Cu7MgGe8O24 [P2/m] | HSE06 hybrid DFT | computed Eg^dir: 3.94 eV
cubic K2IrVO6(1 0 0) surface [Fm-3m] | r2SCAN meta-GGA | work function: 3.49 eV
monoclinic MnPt3O8 [P2/m] | r2SCAN meta-GGA | MFP below which phonons contribute 50% of κ_lat at room temperature (r²SCAN, BTE): 182.0 nm | four-phonon scattering fraction for heat-carrying modes at room temperature from the Boltzmann transport equation with r2SCAN: 4.2 %
Hg3Te2I2 [I213] | r²SCAN+rVV10 | theoretical density: 7.37 g/cm³ | energy relative to competing phases: -46 meV atom⁻¹ | cohesion energy: 1.71 eV per atom; vs expt.: Hg3Te2I2 (monoclinic, C2/c): density = 7.508 g/cm³ (calculated from X-ray cell)